cubic Gd2O3, Zr_Gd center (site 1 of 2), sublattice concentration 1/16
functional: DFT-HSE06
remark: doubtful
cell spin magnetic moment: 104.5 μ_B
maximum atom-resolved spin moment: 6.845 μ_B

EuMoO4Cl in C2/m, V_Eu^× center, supercell of 28 atoms
functional: DFT-PBEsol
cell spin magnetic moment: 17 μ_B
maximum atom-resolved spin moment: 6.000 μ_B

La2ZnVO6 in R-3, In_Zn center, sublattice concentration 1/4
functional: r2SCAN+D3(BJ)-ATM
cell spin magnetic moment: 5 μ_B
maximum atom-resolved spin moment: 1.043 μ_B

Ag3VSe4 in P-43m, Ag_i^× center, supercell of 32 atoms
functional: DFT-PBEsol
cell spin magnetic moment: 1 μ_B
maximum atom-resolved spin moment: 0.309 μ_B

RbKAuSb in Amm2, Sn_Sb center (10-fold site), sublattice concentration 1/8
functional: r2SCAN+D3(BJ)
cell spin magnetic moment: 1 μ_B
maximum atom-resolved spin moment: 0.180 μ_B

Ru2As3P in Pm, Re_Ru center (next to 5 As and 1 P), sublattice concentration 1/8
functional: DFT (LDA)
remark: doubtful: the moment doesn't fit the electron count, so bands are partly filled on this k-mesh
cell spin magnetic moment: 0.602 μ_B
maximum atom-resolved spin moment: 0.302 μ_B

MgGeP2 in I-42d, Zr substituting for Mg, 1 in 10
functional: DFT-r2SCAN
cell spin magnetic moment: 2 μ_B
maximum atom-resolved spin moment: 0.704 μ_B

PtRu2NiGe4 in Pm, Au_Ru center (site 1 of 2), 12.5% Au-doped
functional: AM05
remark: doubtful: the moment doesn't fit the electron count, so bands are partly filled on this k-mesh
cell spin magnetic moment: 0.728 μ_B
maximum atom-resolved spin moment: 0.185 μ_B

BaCrS2 in P4/nmm, Y_Ba center, sublattice concentration 1/8
functional: DFT-r2SCAN
remark: doubtful
cell spin magnetic moment: 0.213 μ_B
maximum atom-resolved spin moment: 3.556 μ_B

MoMnF5 in C2/c, V_Mn^× center, supercell of 28 atoms
functional: DFT-r2SCAN
cell spin magnetic moment: 5 μ_B
maximum atom-resolved spin moment: 4.586 μ_B

Ga4Al4P7As in R3m, Si_Al center (site 4 of 4), sublattice concentration 1/12
functional: r2SCAN+D3(BJ)-ATM
remark: doubtful
cell spin magnetic moment: 0.125 μ_B
maximum atom-resolved spin moment: 0.017 μ_B

YScO4 in Cm, Ti_Y center, 25% Ti-doped
functional: WC
cell spin magnetic moment: 1 μ_B
maximum atom-resolved spin moment: 0.168 μ_B

Sn5Ge4Si3 in P3m1, Bi_Si center (next to 3 Ge and 1 Sn), sublattice concentration 1/9
functional: DFT (LDA)
remark: doubtful
cell spin magnetic moment: 0.287 μ_B
maximum atom-resolved spin moment: 0.010 μ_B

Ti3IrRh2 in P4/mmm, vanadium substitutional on Ti (next to 8 Rh and 4 Ti), sublattice concentration 1/12
functional: DFT-r2SCAN
remark: doubtful
cell spin magnetic moment: 2.647 μ_B

Zn2TiO4 in Fd-3m, Ti_Zn^× center, supercell of 28 atoms
functional: DFT-PBEsol
cell spin magnetic moment: 2 μ_B
maximum atom-resolved spin moment: 0.859 μ_B

alpha-cristobalite GeO2 in P41212, Pd_Ge center, sublattice concentration 1/8
functional: N12
cell spin magnetic moment: 2 μ_B
maximum atom-resolved spin moment: 0.696 μ_B